Calculated properties

GGA-PBEsol gives the (0001) surface plane of hexagonal CoMg2Sn [#194] (8.6 Å thick) a density of states N(E) averaged over approximately E_F ± 0.2 eV of 0.474 states/eV per atom.

r2SCAN+SOC gives the In_{Hf} defect (13-fold site) in tetragonal Hf5Te4 [#87] (1/15 substitution) (remark: doubtful: it includes the strain energy of another functional's geometry) a substitutional energy of 1.75 eV.

PET-OMat-S (machine-learned potential) gives hexagonal Co3Ir3W2 [#187] an E_f of -0.23 eV atom⁻¹.

r²SCAN gives CuAl2-type iron distannide (remark: not the ground state) a unit-cell parameter a of 6.614 Å and a cell length c of 5.302 Å. As measured, FeSn2 (I4/mcm) has a = 6.542, c = 5.326 Å (C16).